Simulation summary

Au4AgCu2Sn5 [P3m1], Zn substitutional on Au (Zn_Au) (site 2 of 4), site fraction 1/12; r2SCAN meta-GGA; electronic density of states near the Fermi level (within about 0.4 eV): 0.370 states/eV per atom
TaMo2 [P-3m1], W substitutional on Mo (W_Mo) (next to 2 Mo and 6 Ta), site fraction 1/24; r2SCAN meta-GGA; electronic density of states near the Fermi level (within about 0.4 eV): 0.519 states/eV per atom
RuPtNi2Al2 [P4mm], neutral Al-on-Ni antisite defect (Al_Ni) (13-fold site), supercell of 24 atoms; HISS; electronic density of states near the Fermi level (within about 0.4 eV): 0.518 states/eV per atom
Rh3Al [I4/mmm]; DFT-LDA; electronic density of states near the Fermi level (within about 0.4 eV): 0.886 states/eV per atom
Mg3Hf2TaN6 [C2/m]; r2SCAN+SOC; electronic density of states near the Fermi level (within about 0.4 eV): 0.161 states/eV per atom
Ni3Zn [Pm-3m]; DFT (PBEsol); electronic density of states near the Fermi level (within about 0.4 eV): 1.226 states/eV per atom; DOS spin polarization near E_F: -33.58 %; maximum local spin moment: 0.406 μ_B
YPd8Cu4 [C2/m], neutral Cu vacancy defect (Vac_Cu), supercell of 26 atoms; r2SCAN meta-GGA; electronic density of states near the Fermi level (within about 0.4 eV): 0.818 states/eV per atom
La9Ru4In5 [I4/mmm], neutral Ru interstitial, 36-atom cell; MS-B86bl; electronic density of states near the Fermi level (within about 0.4 eV): 0.691 states/eV per atom
Zr2Ta3C5 [C2/m], N substitutional on C (N_C) (site 3 of 3), site fraction 1/15; r2SCAN meta-GGA; electronic density of states near the Fermi level (within about 0.4 eV): 0.236 states/eV per atom
AlPt13Pd2 [Amm2], close pair; HSE06 hybrid DFT; electronic density of states near the Fermi level (within about 0.4 eV): 0.869 states/eV per atom
Sr3Zn8Ga3 [P-1], neutral Zn interstitial, 28-atom cell; MVS; electronic density of states near the Fermi level (within about 0.4 eV): 0.354 states/eV per atom
Pt7Al [Fm-3m], Hg substitutional on Al (Hg_Al), site fraction 1/4; DFT-LDA; electronic density of states near the Fermi level (within about 0.4 eV): 1.006 states/eV per atom